Calculated properties

- ZnPd3Ca2 in R-3m, Zr substituting for Ca, 1 out of 8: HSE06 substitution energy E_sub 1.15 eV
- BeGePAs in Cc, Sb substituting for P, 1 out of 8: HSE06 (remark: doubtful: it includes the strain energy of another functional's geometry) substitution energy E_sub 1.09 eV
- Pb3SSe2 in P-1, P substituting for Se (site 1 of 2), 1 out of 8: r2SCAN+rVV10+SOC (remark: doubtful) substitution energy E_sub 1.63 eV
- orthorhombic calcium stannate, Fe substituting for Sn, 1 out of 8: r2SCAN (remark: doubtful) substitution energy E_sub 1.93 eV
- AlIn4AsSb4 in P1, Sn substituting for In (site 4 of 4), 1 out of 12: r2SCAN (remark: doubtful) substitution energy E_sub 0.96 eV
- CaYAgS3 in C2/m, Cl substituting for S (next to 4 Ag and 2 Y), 1 in 18: r2SCAN substitution energy E_sub 0.50 eV
- TiPdSi in Pnma, Zr substituting for Ti, 1 in 8: PET-MAD-S 1.6 (machine-learned potential) substitution energy E_sub -0.38 eV
- TaSe2 in P-6m2, Ga substituting for Ta (site 3 of 3), 1 in 12: rVV10 substitution energy E_sub 2.18 eV
- iodine monochloride (ICl) in Cm, S substituting for Cl (2-fold site), 1 out of 16: r2SCAN+D3(BJ) substitution energy E_sub 1.37 eV
- In2Hf6S in Fm-3m, Sn substituting for In, 1 out of 8: BLYP (remark: doubtful: it includes the strain energy of another functional's geometry) substitution energy E_sub 0.23 eV
- cubic magnesium nitride, Pt substituting for Mg, 1 out of 24: PET-OMAD-S+D3(BJ) (machine-learned potential) substitution energy E_sub 3.89 eV
- SnCdCu2S2Se2 in C2, Br substituting for Se, 1 out of 8: PBEsol substitution energy E_sub 0.28 eV
- Cu2SrSi2 in I4/mmm, Pt substituting for Cu, 1 out of 10: r2SCAN+D3(BJ)-ATM+SOC substitution energy E_sub -1.43 eV
- CuRa2PoO6 in Fm-3m, Br substituting for Po, 1 out of 4: r2SCAN substitution energy E_sub 4.14 eV
- GaS in R-3m, Hf substituting for Ga, 1 in 14: r2SCAN+D3(BJ)-ATM substitution energy E_sub 0.77 eV
- AlLa5Se8 in I-4, Br substituting for Se (site 1 of 2), 1 out of 16: N12 substitution energy E_sub 0.47 eV
- zinc sulfide (ZnS) in Cm, Co substituting for Zn (site 2 of 5), 1 out of 15: MS0 (remark: doubtful: it includes the strain energy of another functional's geometry) substitution energy E_sub 0.42 eV
- Al2GaInO6 in R3m, Zn substituting for In, 1 out of 4: r2SCAN substitution energy E_sub 2.30 eV
- Al3Sc9O2 in P-3m1, Sn substituting for Al (site 1 of 2), 1 out of 6: vdW-DF3-opt2 (remark: doubtful: it includes the strain energy of another functional's geometry) substitution energy E_sub -0.57 eV
- CuAlTe2 in I-42d, Pd substituting for Al, 1 in 8: r2SCAN (remark: doubtful) substitution energy E_sub 1.52 eV
- Ge5Si9C2 in Pm, Sn substituting for Si (site 4 of 9), 1 out of 18: SG4 substitution energy E_sub 0.82 eV
- Cd2Si2PAs3 in C2, S substituting for P, 1 out of 4: r2SCAN substitution energy E_sub 0.59 eV
- Ti2As in P31m, Ta substituting for Ti (11-fold site), 1 out of 18: PET-MAD-S 1.6 (machine-learned potential) substitution energy E_sub 0.78 eV
- Zr4BN2 in P21/m, P substituting for N, 1 out of 8: r2SCAN+D3(BJ)-ATM substitution energy E_sub 2.16 eV